C18H10Cl2As2O4 [P21/c]
functional: HSE06+D3(BJ)
calculated bandgap: 0.00 eV